{"compound": "AuCu2Zn (1 1 0)", "space_group": "Pmm2, orthorhombic", "system": "4.3 Å film", "method": "HSE06", "calculated Eg [eV]": 0.00}
{"compound": "Co5Si (1 1 0)", "space_group": "P4/mmm, tetragonal", "system": "7.3 Å film", "method": "HISS", "calculated Eg [eV]": 0.00}
{"compound": "AgCu3Ti2 (11-20)", "space_group": "P3m1, trigonal", "system": "5.4 Å film", "method": "PBEsol", "calculated Eg [eV]": 0.00}
{"compound": "F4NbOTl", "space_group": "C2, monoclinic", "method": "HISS", "calculated Eg [eV]": 5.34}
{"compound": "Co2Ir (1 0 0)", "space_group": "C2/m, monoclinic", "system": "8.9 Å film", "method": "PBEsol+DMFT", "calculated Eg [eV]": 0.00}
{"compound": "Hf3PdRu2", "system": "thin film exposing the (101) face, about 12 Å thick ({310} on the underlying cubic axes), with Fe for the outermost Ru", "method": "HSE12s", "calculated Eg [eV]": 0.00}
{"compound": "Ga2HfTi2 (1 0 0)", "space_group": "P4/mbm, tetragonal", "system": "3.6 Å film", "method": "WC", "calculated Eg [eV]": 0.00}
{"compound": "Na3ScBr6", "space_group": "P-31c", "system": "(0001) surface, 6.5 Å film", "method": "HSE06", "calculated Eg [eV]": 5.00}
{"compound": "Mo", "space_group": "Pm-3n", "system": "(001) surface, 5.6 Å film", "method": "HSE06", "calculated Eg [eV]": 0.00, "lab value": "bulk Mo (Im-3m): band gap 0 eV (a metal, no gap)"}
{"compound": "Mo2NbS7SeTa", "space_group": "Cm, monoclinic", "method": "rev-vdW-DF2", "calculated Eg [eV]": 0.00}
{"compound": "Ag2TlAsS4", "space_group": "I222", "method": "WC", "calculated Eg [eV]": 0.69}
{"compound": "HI2Sc", "space_group": "R3m, rhombohedral", "method": "LDA", "calculated Eg [eV]": 1.83}
{"compound": "K2O5S2", "space_group": "P2_1/m, monoclinic", "method": "HSE06", "calculated Eg [eV]": 4.87}
{"compound": "AcLaTl2Te3Se", "space_group": "Pm", "method": "HSE06", "calculated Eg [eV]": 1.80}
{"compound": "AsScTe", "system": "thin film exposing the (010) face, about 8 Å thick (on the ordered crystal's own axes)", "method": "LDA", "calculated Eg [eV]": 0.00}
{"compound": "In3N5Sc2 (11-20)", "space_group": "R3m, rhombohedral", "system": "3.5 Å film", "method": "r2SCAN+D3(BJ)-ATM+SOC", "calculated Eg [eV]": 1.61}
{"compound": "Au3Cu2Zn3", "space_group": "P-62m, hexagonal", "method": "HSE06", "calculated Eg [eV]": 0.00}
{"compound": "Cl4Nb", "space_group": "C2/m, monoclinic", "method": "rev-vdW-DF2", "calculated Eg [eV]": 0.95}
{"compound": "As3Fe2P5Si8", "space_group": "P1, triclinic", "method": "M06-HF", "calculated Eg [eV]": 5.48}
{"compound": "TiPt2Cu", "space_group": "I4/mmm", "system": "(100) surface, 7.8 Å film", "method": "r²SCAN", "calculated Eg [eV]": 0.00}
{"compound": "NbSe6Sn2Te2Zr", "space_group": "Pm, monoclinic", "method": "rev-vdW-DF2", "calculated Eg [eV]": 0.00}
{"compound": "KNaC2", "space_group": "Pnma", "system": "(010) surface, 13.6 Å film", "method": "r2SCAN+D3(BJ)-ATM", "calculated Eg [eV]": 4.13}
{"compound": "Au8Hf3In4Zr5", "space_group": "Amm2, orthorhombic", "method": "PBEsol", "calculated Eg [eV]": 0.00}
{"compound": "SrCuSb", "space_group": "P63/mmc", "system": "(11-20) surface, 6.7 Å film", "method": "PBEsol", "calculated Eg [eV]": 0.29}